[hybrid DFT (HSE06)] K8Ba4Y4Se11SI3Br (space group Pm): computed energy band gap = 2.78 eV
[r2SCAN+U] TiTaV2O5N (space group P1): bulk modulus B_0 = 183 GPa
[DFT (r2SCAN)] BaI2 (space group Fm-3m): m*_DOS,e = 1.38 m_e, m*_DOS,h = 2.70 m_e, smallest splitting between the lowest and next conduction bands near the conduction band minimum = 0.99 eV, minimum directional electron effective mass = 0.66 m_e, maximum directional electron effective mass = 0.66 m_e, splitting between the spin-up and spin-down conduction band minima = 0.00 eV
[DFT (r2SCAN)] La2NiCu3Si4 (space group P-4m2): magnetic moment = 0.00 μ_B/atom
[DFT (r2SCAN)] YNb3O6 (space group P-62m): atomic volume = 12.8 Å^3/atom
[r2SCAN+rVV10] CsCl-type CaHg (space group Pm-3m): magnetic moment = 0.00 μ_B/atom
[hybrid DFT (HSE06)] Zn2AuInTe4 (space group I-4): computed direct gap E_g^dir = 1.00 eV
[DFT (r2SCAN)] AuIn5S8 (space group F-43m): heat of formation = -0.68 eV per atom
[HSE06, on the structure from r2SCAN+U] CaFeF5 (space group C2/c): high-frequency dielectric constant ε_∞ = 2.18
[DFT (r2SCAN)] TlGa3O6 (space group Cm), temperature: 300, carriers: electrons, doping: 19: longitudinal elastic stiffness given to AMSET = 214 GPa
[r2SCAN+rVV10] Zn4In15GaO4N16 (space group P1): E_hull (compound itself excluded from the hull) = 31 meV atom⁻¹
[DFT (r2SCAN)] NaLuF4 (space group P3), temperature: 300: phonon thermal conductivity along the c axis at 300 K from r2SCAN Boltzmann transport calculations = 2.62 W/mK
[r2SCAN+rVV10] KICl2 (potassium dichloroiodate) (space group Pnma): G = 6 GPa, Young's modulus = 15 GPa
[phonons alone in PBEsol, at 300 K] KCu4S3 (space group P4/mmm): electron λ_mfp(300 K) = 4.7 nm
[DFT (r2SCAN)] LiTiO2 (space group P-4m2): G = 94 GPa, Young's modulus = 230 GPa
[DFT (r2SCAN)] Cu3Ga3Al4 (space group Im-3m): atomic volume = 15.7 Å^3/atom
[r2SCAN, for the best-conducting or the mean polarisation] Ca7ZrIrZn (space group P4/nmm) (remark: above a zero of ε1 at 3.13 eV that is too damped to count): lowest plasmon energy for the electric field along the most conductive direction or averaged over directions = 9.97 eV
[perturbation theory (r2SCAN)] Tl2CuCdScTe4 (space group Cm): high-frequency dielectric constant ε_∞ used in the AMSET calculation = 10.8
[DFT (r2SCAN)] HfTaCAs (space group P63mc): magnetic moment = 0.00 μ_B/atom
[anisotropic Eliashberg theory in r2SCAN] Nb2MoSe (space group P4/nmm), spin-orbit: if heavy: r2SCAN superconducting critical temperature from the anisotropic Eliashberg equations with any spin–orbit coupling (SOC) correction applied = 11.1 K
[AMSET without the carriers' screening of phonons (r2SCAN's bands fitted to HSE06's, with spin-orbit coupling)] Sc3InS6 (space group R3): fraction of hole scattering due to polar phonons in the pure crystal at 900 K = 98 %, ratio of the maximum p-type power factor along the best axis to the worst-axis power factor at the same carrier concentration (AMSET, 900 K) = 1.4, AMSET best-axis power factor S²σ at optimal hole doping at 900 K = 7.9 μW/(cm K²), σ (p = 10¹⁹ cm⁻³, 900 K, AMSET) = 4 S/cm, AMSET carrier mobility at a p-type doping level of 10¹⁹ cm⁻³ and T = 900 K = 2 cm² V⁻¹ s⁻¹
[DFT (PBEsol)] Na2BaCaTa4O12 (space group Immm): heat of formation = -2.85 eV per atom
[PET-OMAD, anharmonic (SCPH), on a structure that the potential relaxed and DFT didn't] MgSn4Te5 (space group I4/m), temperature: 300: minimum static SCPH frequency in the supercell at 300 K with a machine-learning interatomic potential = 21 cm^-1, static frequency of the softest cell-doubling mode at 300 K (SCPH, machine-learned potential) = 27 cm^-1, anharmonicity score σ^A with quantum zero-point fluctuations at 300 K from SCPH using an MLIP = 0.33, vibrational free energy at 300 K from SCPH with a machine-learned potential = -71.9 meV atom⁻¹, temperature above which the structure is dynamically stable by SCPH with a machine-learning interatomic potential = 0.0 K, σ^A (300 K, SCPH, MLIP, no zero-point motion) = 0.32
[DD-r2SCANH with spin-orbit coupling] Si2As11 (space group P2/m): computed energy band gap = 0.74 eV
[DFT (r2SCAN)] NaDyF4 (space group Pnma): bulk modulus B_0 = 80 GPa
[hybrid DFT (HSE06)] Bi2GaAsTe6 (space group P3m1): computed direct gap E_g^dir = 0.62 eV
[DFT (PBEsol)] La3GaO6 (space group R-3): bulk modulus B_0 = 124 GPa
[r2SCAN+rVV10] KInBi (space group P4/nmm): principal plasma energy ratio ħω_p,mid/ħω_p,max = 1, solar-weighted absorptance of a planar surface = 56 %, visible light transmission (VLT) at 10 nm film thickness = 42 %, Q_LSP (−ε′/ε″) at 1550 nm = 2.58, optical reflectance for 1550 nm light = 67 %, reflectance contrast between polarisations at 1550 nm = 66 points
[DFT (r2SCAN)] AgGeSbSe3 (111) surface (space group P21/c): surface energy = 0.15 J/m2
[DFT (r2SCAN)] TiWP2 (space group P-6m2): mass density = 8.24 g/cm³, E_hull (compound itself excluded from the hull) = 14 meV atom⁻¹, cohesive energy (E_coh) = 5.72 eV per atom, DOS at the Fermi level = 0.15 per eV per atom
[hybrid DFT (HSE06)] Sc2Si2O7 (scandium disilicate) (space group P43212): computed direct gap E_g^dir = 6.61 eV
[HSE06, on the structure from r2SCANh, of the electrons alone, at long wavelengths] Cs3LuHf2Ge3TeO16 (space group Cm): refractive index from the HSE06 hybrid functional = 1.570, HSE06-calculated refractive-index anisotropy Δn = 0.013